Computed values

DFT (r2SCAN) predicts that In$_{2}$Ge$_{2}$ScGaS$_{6}$ (C2) has a hole eff. mass (directional harmonic avg.) of 0.476 m₀.

vdW-DF3-opt2 gives Ca$_{6}$S$_{5}$Se (C2/m) (uniaxial [100] strain of -2%) an atomic volume of 22.9 A^3/atom.

DFT (PBEsol) gives K$_{2}$N$_{2}$F (C2/m) a computed bandgap of 0.00 eV.

DFT (PBEsol) predicts that MgAgAsO$_{4}$ (Cmcm) has a lowest zone-center optical phonon frequency (negative if imaginary) of 51.18 cm^-1, a relative permittivity ε$_{r}$ (electronic contribution, averaged over directions) of 4.080 and a directionally averaged long-wavelength refractive index of 2.020.

DFT (PBEsol) predicts that InAlP$_{2}$ (I-42d) has a lowest zone-center optical phonon frequency (negative if imaginary) of 79.07 cm^-1.

hybrid DFT (HSE06) predicts that ruthenium disulphide (RuS$_{2}$) (P4$_{2}$/mnm) has a D(E) averaged from about 0.2 eV below to about 0.2 eV above E$_{F}$ of 0.265 states/eV per atom.

DFT (LDA) gives Sr$_{3}$SSe$_{2}$ (Immm) a hole eff. mass (directional harmonic avg.) of 0.415 m₀.

GFN1-xTB (tight binding) predicts that Si$_{3}$C (Imm2) (remark: without LO-TO splitting) has an ω$_{max}$(Γ) of 557 cm^-1.

DFT (r2SCAN) gives CaNi2AgZn2 (P-3m1) an atomic volume of 16.6 A^3/atom.

DFT (LDA) gives LaAg$_{4}$ (I4/mmm) a D(E) averaged from about 0.4 eV below to about 0.4 eV above E$_{F}$ of 0.443 states/eV per atom.

DFT (PBEsol) predicts that WMoPt$_{2}$ (Cmmm) has a resistivity ρ at 300 K of 22.9 micro-ohm cm.

DFT (r2SCAN) predicts that NaSr$_{2}$LaSe$_{4}$ (P2/m) ((001)-plane biaxial strain: -1.5%) has a computed lowest direct band-gap energy E$_{dir}$ of 1.819 eV.

PET-OMAD-S (machine-learned potential) predicts that CoSnSi (F-43m) has an isotropic aggregate V$_{S}$ of 2.523 km/s and a Debye characteristic temperature from elastic data of 336.6 K.

vdW-DF2 predicts that Ru$_{2}$AlP (P4/mmm) has an elastic stiffness c13 of 90.32 GPa, an elastic stiffness c33 of 343.2 GPa, an elastic stiffness c44 of 40.70 GPa, a VRH Poisson's ratio of 0.323, a polycrystalline longitudinal sound velocity of 5.943 km/s and an isotropic aggregate V$_{S}$ of 3.042 km/s.

DFT (PBEsol) predicts that FeCd$_{2}$Ag (P4/mmm) ((001)-plane biaxial strain: +2%) has a lowest zone-center optical phonon frequency (negative if imaginary) of 86.67 cm^-1.

r2SCAN+D3(BJ) predicts that RaAlInBr$_{6}$ (R3) has a ρ of 4.040 g/cm^3, a mean nearest-neighbor separation of 2.561 angstrom, a unit-cell parameter a of 7.232 angstrom, a unit-cell edge length c of 23.06 angstrom, an average bond length from In to its 4 closest atoms of 2.616 angstrom and an average bond length from Al to its 4 closest atoms of 2.411 angstrom.